{"compound": "InNbTa (100) surface", "space_group": "#107", "system": "3.5-Å-thick slab", "method": "r2SCAN+rVV10+SOC", "work function [eV]": 3.63}